Crystal & Symmetry & Theory & Minimum direct energy gap less the fundamental gap with the dielectric-dependent hybrid DD-r²SCANH [eV] \\
\hline
HfGeO4 (hafnium germanate) & I4_1/a & DD-r2SCANH with spin-orbit coupling & 0.18 \\
AgAl2CuTe4 & I-4 & DD-r2SCANH with spin-orbit coupling & 0.00 \\
HgMgSe2 & I-42d & DD-r2SCANH with spin-orbit coupling & 0.00 \\
LaCuOSe (lanthanum copper oxyselenide) & P4/nmm & DD-r2SCANH with spin-orbit coupling & 0.00 \\